DFT results

Mg3NZn [Pm-3m, cubic] by PET-OMat-S (machine-learned potential) → ΔHf -0.3 eV atom⁻¹
C7Ta4Ti3 [Cm, monoclinic] by GGA-PBEsol → ΔHf -0.8 eV atom⁻¹
MoO12W3 [Amm2, orthorhombic] by MS2 (remark: doubtful: it includes the strain energy of another functional's geometry) → ΔHf -2.0 eV atom⁻¹
Li2PdPtZn4 [R-3m, rhombohedral] by GGA-PBE (remark: doubtful: it includes the strain energy of another functional's geometry) → ΔHf -0.5 eV atom⁻¹
Al4As2PSb [Pm, monoclinic] by GGA-PBEsol → ΔHf -0.4 eV atom⁻¹
Li6MnCl8 [Fm-3m] by GGA-PBE → ΔHf -1.7 eV atom⁻¹
GaN2Sc [P-3m1, trigonal] by DFT-LDA (remark: doubtful: it includes the strain energy of another functional's geometry) → ΔHf -1.4 eV atom⁻¹
AuBSi [P63/mmc, hexagonal] by GGA-PBE (remark: doubtful: it includes the strain energy of another functional's geometry) → ΔHf 0.5 eV atom⁻¹
SiS2 (silicon(IV) sulfide) [P63/mmc, hexagonal] by PET-OMAD-S (machine-learned potential) (remark: doubtful: it includes the strain energy of another functional's geometry) → ΔHf -0.2 eV atom⁻¹; vs observed: SiS2 (Ibam): formation enthalpy = -250.6 kJ/mol (298 K)
SeTeZn2 [P3m1, trigonal] by GGA-PBE → ΔHf -0.6 eV atom⁻¹
InB6Sb7 [R3m] by RPBE → ΔHf 0.4 eV atom⁻¹
AlLa2O6Sc [R-3, rhombohedral] by SevenNet-0+D3(BJ) (machine-learned potential) → ΔHf -3.6 eV atom⁻¹
AuI6InK2 [P4/mmm, tetragonal] by WC (remark: doubtful: it includes the strain energy of another functional's geometry) → ΔHf -0.9 eV atom⁻¹
C5Nb4Ta [R-3m, rhombohedral] by GGA-PBEsol (remark: doubtful: it includes the strain energy of another functional's geometry) → ΔHf -0.6 eV atom⁻¹
gamma′-Ni3Ti by GGA-PBEsol → ΔHf -0.5 eV atom⁻¹; vs observed: Ni3Ti (P63/mmc): formation enthalpy = -140.3 kJ/mol
CoFePd [P-3m1, trigonal] by MACE-MPA-0 (machine-learned potential) → ΔHf 0.1 eV atom⁻¹
Pb2ZrTiO6 [P4/mmm] by GGA-PBEsol → ΔHf -2.4 eV atom⁻¹
SSe3Zr2, ultrathin sheet by LAK (remark: doubtful: it includes the strain energy of another functional's geometry) → ΔHf -1.5 eV atom⁻¹
Al2As2ScTa [F222, orthorhombic] by PBE+SOC (remark: doubtful: it includes the strain energy of another functional's geometry) → ΔHf -0.4 eV atom⁻¹
Co2GeNi2Si3 [Pm, monoclinic] by SevenNet-l3i5 (machine-learned potential) (remark: doubtful: it relaxed to a cell whose proportions differ from the given one's by over 8%) → ΔHf -0.5 eV atom⁻¹
TaPtS4 [P2/m] by rev-vdW-DF2 → ΔHf -0.8 eV atom⁻¹
NbW3 [Pm-3m, cubic] by PET-OMat-S (machine-learned potential) → ΔHf 0.5 eV atom⁻¹
AlAs4BGa2 [P3m1, trigonal] by GGA-PBEsol → ΔHf -0.1 eV atom⁻¹
Cl4MnNa2 [Pbam, orthorhombic], spins ferromagnetic by RPBE → ΔHf -1.7 eV atom⁻¹
ZrN [F-43m] by GGA-PBEsol → ΔHf -1.6 eV atom⁻¹; vs observed: ZrN (Fm-3m): formation enthalpy = -87 kcal/mol (298 K)
Se2Sn5Te3 [R-3m, rhombohedral] by GGA-PBEsol → ΔHf -0.3 eV atom⁻¹
Au4Cu5Sn3 [P3m1, trigonal] by GGA-PBEsol → ΔHf 0.0 eV atom⁻¹
GePb [I-4m2, tetragonal] by GGA-PBEsol → ΔHf 0.3 eV atom⁻¹
NiMo [P2/m] by GGA-PBEsol → ΔHf 0.1 eV atom⁻¹
AlCu [Pm-3m, cubic] by LAK → ΔHf -0.1 eV atom⁻¹; vs observed: AlCu (C2/m): formation enthalpy = -9.5 kcal/mol (298 K)
Li2TaPO6 [R-3] by GGA-PBE → ΔHf -2.3 eV atom⁻¹
I2OSr2 [Cmmm, orthorhombic] by MACE-MPA-0+D3(BJ) (machine-learned potential) → ΔHf -2.2 eV atom⁻¹